r2SCAN+rVV10 predicts that C18H16CdN14O2 [P-1] has a mean Bader basin volume (Cd) of 14.7 Å³, a mean Bader basin volume (C) of 9.5 Å³, a mean Bader basin volume (O) of 18.4 Å³, a mean Bader basin volume (N) of 13.0 Å³ and a mean Bader basin volume (H) of 4.8 Å³.